Within r²SCAN+rVV10 + transition-state theory with a kT/h prefactor, a pristine Si-N bond near the interface of nitrided SiO2 on the Si(001) substrate (1.5 Å into the amorphous SiO2 from interface 1, total charge 0, reaction: Si-N + NH3 → Si-NH2 + H-N) (remark: one path at one site in one model; the bonds that change differ from those named; not checked against measurements) is found to have a base-10 logarithm of the zero-point-corrected forward rate in s⁻¹ at 125 °C of 3.8, a base-10 logarithm of the zero-point-corrected forward rate in s⁻¹ at 400 °C of 7.7, a log10 k_−1 (k_−1 in s⁻¹, reverse step, ZPE-corrected) at 125 °C of 9.1 and a log10 k_−1 (k_−1 in s⁻¹, reverse step, ZPE-corrected) at 400 °C of 10.9. threefold-coordinated Si atom bonded to two Si and one O, close to the HfSiO4/Si(001) interface (0.7 Å into the Si from interface 1, the upper (001) face of Si against HfSiO4, total charge 0, reaction: Si-H + H′2 → Si-H′ + HH′) was studied in RPBE + transition-state theory with a kT/h prefactor (remark: one path at one site in one model; the same calculation in HSE06 missed its lab check), where its base-10 logarithm of the zero-point-corrected forward rate in s⁻¹ at 125 °C equals -12.4 and its base-10 logarithm of the zero-point-corrected forward rate in s⁻¹ at 400 °C equals -1.8. Within r²SCAN + transition-state theory with a kT/h prefactor, a silicon dangling bond backed by two Si and one Ge near the interface of SiO2 on Si0.75Ge0.25(110) biaxially strained to Si (0.8 Å into the Si0.75Ge0.25 from interface 2, total charge +1, reaction: Si-H + H in a bond of the channel → bare Si + H2) (remark: one path at one site in one model; the reactants have a lower arrangement; the same calculation in HSE06 missed its lab check) is found to have a base-10 logarithm of the zero-point-corrected forward rate in s⁻¹ at 125 °C of 5.9 and a base-10 logarithm of the zero-point-corrected forward rate in s⁻¹ at 400 °C of 9.0. Within HISS + transition-state theory with a kT/h prefactor, a Ge dangling bond (backed by two O and one Ge) near the interface of GeO2 on Ge(001) (model 2) (1.1 Å into the amorphous GeO2 from interface 1, total charge 0, reaction: Ge-H + H2O → Ge-OH + H2) (remark: one path at one site in one model; an end point may not be fully relaxed; more than one step, with one saddle converged; not checked against measurements) is found to have a base-10 logarithm of the zero-point-corrected forward rate in s⁻¹ at 125 °C of -4.5 and a base-10 logarithm of the zero-point-corrected forward rate in s⁻¹ at 400 °C of 2.9. Within HSE06 + transition-state theory with a kT/h prefactor, an O vacancy near the interface of SiO2 on 4H-SiC, polar (0001)/(000-1) faces (2.6 Å into the amorphous SiO2 from interface 2, the C face, (000-1), of 4H-SiC against SiO2, total charge 0, reaction: Si-Si + H2 → Si-H + H-Si) (remark: one path at one site in one model; not checked against measurements) is found to have a base-10 logarithm of the zero-point-corrected forward rate in s⁻¹ at 125 °C of -13.4, a base-10 logarithm of the zero-point-corrected forward rate in s⁻¹ at 400 °C of -2.4, a log10 k_−1 (k_−1 in s⁻¹, reverse step, ZPE-corrected) at 125 °C of -29.6 and a log10 k_−1 (k_−1 in s⁻¹, reverse step, ZPE-corrected) at 400 °C of -12.0. A Si dangling bond (backed by two Si and one Ge, a model of the Pb1 centre) near the interface of SiO2 on strained Si0.5Ge0.5(001), lattice-matched in-plane to Si (1.0 Å into the Si0.5Ge0.5 from interface 1, total charge 0, reaction: Si• + HF → Si-F + H) was studied in HSE06 + transition-state theory with a kT/h prefactor (remark: one path at one site in one model; a route with other bond changes is lower; the released atom ends up bonded, not free; not checked against measurements), where its base-10 logarithm of the zero-point-corrected forward rate in s⁻¹ at 125 °C equals -8.0, its base-10 logarithm of the zero-point-corrected forward rate in s⁻¹ at 400 °C equals 0.8, its log10 k_−1 (k_−1 in s⁻¹, reverse step, ZPE-corrected) at 125 °C equals -5.3 and its log10 k_−1 (k_−1 in s⁻¹, reverse step, ZPE-corrected) at 400 °C equals 2.4.